First-principles data

HBr(ads) on bare cubic-phase TaN(100), distorted, coverage 0.65 per nm², reacted: split into Br (on Ta) and H (on Ta), 1 Br-H bond opened by rev-vdW-DF2 (remark: the thin slab distorts; the surface is metastable, as it has a lower form) -> shortest bond from adsorbate Br to surface Ta 2.57 Å